According to transition-state theory on rev-vdW-DF2//r²SCAN+rVV10, the reaction Hf(NMe2)4 → C8H23HfN4* + H* (by C-H scission; Hf(NMe2)4 = tetrakis(dimethylamido)hafnium) at a full inhibitor layer of hexanethiol (bound by HexSH → C6H13S* + ½ H2; 5.7 per nm²) on Ru (0001), bare (in-plane cell area 1.57 nm², pressure of the gas 10 Pa) (remark: not checked against measurements; from a constrained structure, not a true saddle; with estimated vibrations) has a Arrhenius activation energy of the reaction from the adsorbed state (250 °C) of 7.64 eV, a log10 of the rate constant of the reaction from the adsorbed state in s⁻¹ (250 °C) of -65.0 and a log10 of the reaction probability per collision (250 °C) of -81.2.
At the B3LYP-D4/C-PCM level, the second transition state for Si–O bond cleavage by aqueous F⁻ in the SiO₂ cluster model Si(OSiH₃)F₂-OSiH₃ (3 further explicit waters, etchant at 1 mol/L, associative path; at this point: Si-O forms) shows a Si-O distance (bond to the leaving group) of 1.664 Å, a magnitude of the imaginary frequency of 77 cm-1, a Si-O distance (forming bond) of 2.778 Å and an angle between the forming bond and the bond to the leaving group of 176 degrees.
According to PBE0-D3(BJ)//ωB97X-D3(BJ), the gas-phase oxygen transfer Ir(EtCp) + N2O → IrO(EtCp) + N2 (remark: the same calculation in ωB97M-V missed its lab check on activation energies; strong spin-orbit coupling is left out) has an activation enthalpy at 298 K (from separated reactants, triplet path) of -120.7 kJ/mol.
At the r2SCAN meta-GGA level, LuSn₂ (Cmcm) (crystal structure from r2SCAN, cell edges c, a, b in order of increasing length) shows a product ρλ of resistivity and mean free path (constant mean free path, along a) of 16.2 ×10⁻¹⁶ Ω m², a product ρλ of resistivity and mean free path (constant mean free path, along b) of 19.0 ×10⁻¹⁶ Ω m², a product ρλ of resistivity and mean free path (constant mean free path, along c) of 11.6 ×10⁻¹⁶ Ω m² and a product ρλ of resistivity and mean free path (constant mean free path, from the conductivity's mean over directions) of 15.0 ×10⁻¹⁶ Ω m².
According to r2SCAN meta-GGA, the complex formed by N at a substitutional site and As at a substitutional site (NSi–AsSi) in diamond cubic Si (Fd3̄m) (charge 0, C3v symmetry, local vibrational mode: the only one, 2-fold degenerate) has an isotope shift of the harmonic wavenumber (¹⁵N in place of ¹⁴N at the defect's N) of -18.1 cm-1.
At the r²SCAN-D4//ωB97X-D3(BJ) level, the gas-phase reaction e + GaCl₂(OH) → GaCl(OH) + Cl⁺ + 2e (remark: not checked against measurements) shows a thermochemical threshold energy at 0 K of 17.16 eV.
At the RPBE ΔSCF on r²SCAN+rVV10 geometries level, a C atom (in C2H6N; bonded to 3 H and N; one of 2 alike) of the adsorbed product of the step SiMe3(NMe2) → SiMe3* + NMe2* on bare (111)-oriented aluminum surface (areal coverage of 0.91 per square nanometer) (remark: not checked against measurements; the product may have lower forms) shows a core-level C 1s binding-energy shift (relative to C bonded to 3 H and N in gaseous SiMe3(NMe2), after adding the adsorbate-free surface's work function) of -1.83 eV.
At the optB88-vdW//PBE0-D3(BJ) level, the gas-phase reaction SiI3N(C(CH3)(NCH3))(CH3) → SiI3NHCH3 + CH3NCCH2 (remark: not checked against measurements) shows a reaction enthalpy at 298 K of 151.9 kJ/mol.
At the r²SCAN-D4/SMD//B3LYP-D4 with 12 explicit outer waters level, the reaction [ZrF₃(OH)(H₂O)₄] + HF ⇌ [ZrF₄(H₂O)₄] + H₂O in aqueous solution (remark: not checked against measurements, and ωB97M-V/SMD's mean absolute error on binding constants is 1.8 log units) shows a log10 of the equilibrium constant at 25 °C of 7.8.
At the HSE06-D3(BJ) on r²SCAN+rVV10 geometries level, a parallel bilayer of PtSe2 on SnS2 in AbC BcA stacking (sites lettered from the bottom, anions in capitals, strained to a common lattice) (remark: not checked against measurements; sensitive to the layer spacing, which this method didn't relax) shows an energy relative to AbC AbC stacking of 0.93 meV per unit cell.
According to PBE0-D3(BJ)//ωB97X-D3(BJ), the gas-phase dissociative ionization e⁻ + InH2(NMe3) → InH2⁺ + NMe3 + 2 e⁻ (remark: not checked against measurements) has a thermochemical threshold energy at 0 K of 7.45 eV.
According to r²SCAN + Boltzmann transport with a constant mean free path, AlB2 (P6/mmm) (r2SCAN structure) (remark: this method missed its lab check) has an apparent carrier density from the size of the mean Hall coefficient at 295 K of 4.86 ×10²² cm⁻³ and a Hall mobility at 295 K per nm of mean free path of 1.40 cm²/(V s).